First-principles data

With r²SCAN+rVV10, we obtain for HfTi2N2 (Immm) a plasma frequency anisotropy ω$_{p}$,mid/ω$_{p}$,max along the principal axes of 0.83, a total solar absorptance of a smooth, flat surface of 46 %, a visible light transmittance of a film 10 nm thick of 23 %, a plasmonic FOM (−Re ε/Im ε) at 633 nm of 0.00, a 633 nm reflectivity of 50 % and a polarization-dependent reflectance difference (633 nm) of 5 points. Calculations on orthorhombic FePd$_{5}$ (Cmmm) with DFT (r2SCAN) yield a plasma frequency anisotropy ω$_{p}$,mid/ω$_{p}$,max along the principal axes of 0.92, a total solar absorptance of a smooth, flat surface of 28 %, a visible light transmittance of a film 200 nm thick of 0.00 %, a plasmonic FOM (−Re ε/Im ε) at 555 nm of 0.67, a 555 nm reflectivity of 69 % and a polarization-dependent reflectance difference (555 nm) of 3 points. Calculations on tetragonal Zr$_{6}$CN$_{2}$ (P4$_{2}$/mnm) with DFT (r2SCAN) yield a plasma frequency anisotropy ω$_{p}$,mid/ω$_{p}$,max along the principal axes of 0.80, a total solar absorptance of a smooth, flat surface of 50 %, a visible light transmittance of a film 10 nm thick of 35 %, a plasmonic FOM (−Re ε/Im ε) at 633 nm of 0.00, a 633 nm reflectivity of 45 % and a polarization-dependent reflectance difference (633 nm) of 11 points. Calculations on La3ZnCl3 (I4132) with DFT (r2SCAN) yield a plasma frequency anisotropy ω$_{p}$,mid/ω$_{p}$,max along the principal axes of 1, a total solar absorptance of a smooth, flat surface of 65 %, a visible light transmittance of a film 10 nm thick of 67 %, a plasmonic FOM (−Re ε/Im ε) at 633 nm of 0.00, a 633 nm reflectivity of 26 % and a polarization-dependent reflectance difference (633 nm) of 0 points.